DFT results

Calculations on a neutral Se vacancy in trigonal Hf3S5Se (P3m1, no. 156) (36-atom cell, μi = μi(pure element)) with MACE-MPA-0+D3(BJ) (machine-learned potential) yield a formation energy of 3.1 eV.